Computed values

near-interface V_P, fully strained (pseudomorphic) In0.5Ga0.5As on InP(001), 8.2 Å inside the InP layer from interface no. 1, 4-fold In coordination / HISS (remark: one site in one model; a metastable level in HSE06; the same calculation in HSE06 missed its lab check) / (0/-1) charge transition level above the VBM of In0.5Ga0.5As 0.73 eV
O added to a regular As-As bond near the interface of Al2O3 on the As-terminated (001) face of In0.5Ga0.5As, depth 1.2 Å in the In0.5Ga0.5As, upper As-terminated (001) face against Al2O3, interface 1 / HSE06 (remark: one site in one model; one charge is only metastable; the passivant doesn't stay bonded at the defect; the defect moves or rebonds away from this site; a nearby site is lower; a lower state of another sort isn't counted; includes a wider rearrangement of the stack; this method missed its lab check) / (-1/-2) charge transition level above the VBM of In0.5Ga0.5As -0.95 eV